Calculated properties

We ran DFT-r2SCAN on fluorite-type LuH<sub>2</sub> and found that its bulk modulus is 97 GPa.

We ran r2SCAN+rVV10 on 1T-TaS2 [P-3m1] (+1% uniaxial strain along [1-100]) and found that its density of states within about 0.2 eV of the Fermi level is 0.505 states/eV per atom, its mean Fermi velocity is 5.329 10⁵ m/s, its energy relative to the unstrained cell is 0.944 meV/atom and its uniaxial stress, positive in tension is 1.501 GPa.